{"formula": "AgBi3O6", "sg": "P2/m", "case": "on the lattice of CuBi3O6", "xc": "r2SCAN", "mean nearest-neighbor separation [Å]": 2.127, "mean Ag-site bond distance (CN = 4) [Å]": 1.986}
{"formula": "In₂CoAu₃Sn₃", "sg": "P3m1, #156", "case": "lattice parameters set to In₂AgAu₃Sn₃ values", "xc": "r2SCAN", "mean nearest-neighbor separation [Å]": 2.784, "mean Co-site bond distance (CN = 10) [Å]": 3.030}